DFT results

When orthorhombic ordered Ba2Al0.5Ga1.5O5 [Fmm2] is calculated with PBEsol (remark: without LO-TO splitting), the highest-frequency Γ mode without LO–TO splitting is 699 cm-1. We ran DD-r2SCANH on trigonal Cu3KSe2 [P-3m1] and found that its computed minimum direct band gap is 2.726 eV. When trigonal Al2Mg2Se3Te2 [P-3m1] is calculated with PBEsol+D3, the directionally averaged hole effective mass (harmonic mean) is 0.812 m₀. We ran HSE06 on trigonal Hg2SnTe4Zn [P3m1] and found that its heat of formation is -0.3 eV per atom. We ran PBEsol on tetragonal ordered Ni2Ge0.5Si0.5 [P4/mmm] and found that its minimum optical phonon frequency ω_min at the Γ point (imaginary modes negative) is 147.1 cm-1. When ZrNi2Cu3 [P6/mmm] is calculated with r2SCAN (remark: without LO-TO splitting), the highest-frequency Γ mode without LO–TO splitting is 362 cm-1. We ran r2SCAN+D4 on tetragonal Cs2I4Se [I4/mmm] (-1.5% isotropic strain within the (001) plane) and found that its mean atomic volume is 50 Å³/atom. When rhombohedral Br2Cd [R-3m] is calculated with HISS, the computed E_gap is 4.6 eV. When tetragonal CaO2Zn [P-4m2] is calculated with LDA (remark: doubtful: the cell is unstable against strain in DFT), the c11 is 193.4 GPa, the c12 is 223.0 GPa, the c13 is 79.36 GPa, the c33 is 69.99 GPa and the c44 is 16.34 GPa. We ran r2SCAN-L on tetragonal AuPd2Pt [P4/mmm] (keeping the PtPd2Cu lattice) and found that its mean density of states in a window of roughly ±0.2 eV centred on EF is 1.114 states/eV per atom and its mean Fermi speed is 3.532 10⁵ m/s. When monoclinic CdP4 [P2_1/c] is calculated with HSE06@PBE, the computed minimum direct band gap is 1.017 eV. Experimentally, CdP4 (P21/c) has a band gap of 1.15 eV (monoclinic, polycrystal, thermal gap from electrical measurements, resistivity and Hall constant). When Nb5Fe [P4/mmm] is calculated with MEAM (force field), the mean atomic volume is 17 Å³/atom. We ran LDA on rhombohedral KN3 [R-3m] and found that its heat of formation is -0.6 eV per atom. In the lab, KN3 (I4/mcm) shows a formation enthalpy of -0.33 kcal/mol. When trigonal In2NP [P3m1] is calculated with PBEsol (remark: without LO-TO splitting), the highest-frequency Γ mode without LO–TO splitting is 525 cm-1. When YZr2Ni [P4mm] is calculated with SCAN, the heat of formation is -0.2 eV per atom. We ran r2SCAN on rhombohedral AcRbSeTe [R3m] (keeping the KAcSeTe lattice) and found that its static εr is 10. When NiZn2Si [I4/mmm] (on the lattice of NiCu2Si) is calculated with r2SCAN+rVV10, the magnetic moment per atom is 0.0 μB per atom. When trigonal AuPt2 [P-3m1] is calculated with r2SCAN, the mean atomic volume is 16 Å³/atom. When F [Fmmm] is calculated with HSE06+D3 (remark: without LO-TO splitting), the highest-frequency Γ mode without LO–TO splitting is 1100 cm-1. We ran HSE06 on monoclinic IrP2RhS2 [P2_1] and found that its mean bond length at the Ir site for 6-fold coordination is 2.364 Å and its mean bond length at the Rh site for 6-fold coordination is 2.366 Å. We ran LDA on Ti2Re [P-3m1] and found that its heat of formation is -0.3 eV per atom. We ran PBEsol on orthorhombic ordered In0.5Al0.5As0.75Sb0.25 [Amm2] and found that its Hill shear modulus is 29.20 GPa, its VRH Young's modulus is 75.05 GPa, its Poisson's ratio (Voigt–Reuss–Hill average) is 0.285, its Vickers hardness (empirical model) is 4.409 GPa, its longitudinal wave velocity of the polycrystalline aggregate is 4.468 km s⁻¹ and its aggregate shear-wave velocity VS is 2.449 km s⁻¹. When anti-rutile NTi2 is calculated with HSE06, the mean density of states in a window of roughly ±0.2 eV centred on EF is 0.357 states/eV per atom. When AuNiO2 [R-3m] is calculated with HSE06, the mean atomic volume is 11 Å³/atom.